DFT results

formula & symmetry & method & remark & enthalpy of formation [eV per atom] \\
\hline
Co$_2$AgAl & P4/mmm, tetragonal & DFT (r2SCAN) & doubtful: it relaxed to a cell whose proportions differ from the given one's by over 8% & 0.05 \\